Within r2SCAN+SOC, TiPd [P4/mmm] is found to have a density of electronic states g(E) within roughly 0.2 eV on either side of the Fermi level of 1.239 states/eV per atom.
Within DFT (PBEsol), CoNi3 [P-6m2] (+0.5% biaxial strain in the (0001) plane) (remark: doubtful: the average over energy may be far from the value at the Fermi level itself, and can even change the other way) is found to have a density of electronic states g(E) within roughly 0.2 eV on either side of the Fermi level of 1.414 states/eV per atom.